First-principles data

crystal & symmetry & case & method & remark & result \\
\hline
PdPtRuTa & Pmmm & neutral Pd-on-Pt antisite, 32-atom cell & HISS & - & density of states within about 0.4 eV of the Fermi level 0.427 states/eV per atom \\
W₇V₂ & P3̄m1 & - & HSE & - & density of states within about 0.4 eV of the Fermi level 0.344 states/eV per atom \\
NbWS4 & Cm & V substituting for Nb (site 1 of 2), 1 in 6 & HSE06+D3(BJ) & - & density of states within about 0.4 eV of the Fermi level 0.128 states/eV per atom; spin polarisation near the Fermi level -62.07 %; net spin moment of the cell 5.527 μB; largest spin moment on one atom 1.500 μB \\
Zr₃Ge₂ & P4/mbm & Hf replacing Zr (6-fold site), 16.7% Hf & r2SCAN+SOC & - & density of states within about 0.4 eV of the Fermi level 0.672 states/eV per atom \\
AlIrSc₂ & Fm3̄m & Ta replacing Sc, 1 in 16 & GGA-PBEsol & - & density of states within about 0.4 eV of the Fermi level 0.489 states/eV per atom \\
Nb3MoCo3 & P6mm & - & DFT-LDA & - & density of states within about 0.4 eV of the Fermi level 1.020 states/eV per atom \\
PtMn₂Ge & P4/mmm & - & r2SCAN+rVV10 & - & density of states within about 0.4 eV of the Fermi level 0.527 states/eV per atom; spin polarisation near the Fermi level 0.28 %; largest spin moment on one atom 3.999 μB \\
Sn₄Zn₃AgCa₂ & P4̄m2 & neutral Sn vacancy defect (site 1 of 3), 30-atom cell & HSE & doubtful: a label or description may not fit the structure that was computed & density of states within about 0.4 eV of the Fermi level 0.294 states/eV per atom \\
Ca2Au3Zn4Al & P-4m2 & neutral Zn vacancy (site 3 of 3), 30-atom cell & HSE & - & density of states within about 0.4 eV of the Fermi level 0.349 states/eV per atom \\
Nb₄Ta₂Si₅ & C2/c & neutral Nb-on-Ta antisite, 44-atom cell & HSE & - & density of states within about 0.4 eV of the Fermi level 0.393 states/eV per atom \\
Sr3Ru4Sn4 & I-43m & Pb substituting for Sn, 25% Pb & GGA-PBEsol & - & density of states within about 0.4 eV of the Fermi level 0.710 states/eV per atom \\
L12 GaFe₃ & - & Sc replacing Ga, 1 in 8 & BEEF-vdW & - & density of states within about 0.4 eV of the Fermi level 0.659 states/eV per atom; spin polarisation near the Fermi level -54.25 %; net spin moment of the cell 55.65 μB; largest spin moment on one atom 2.394 μB \\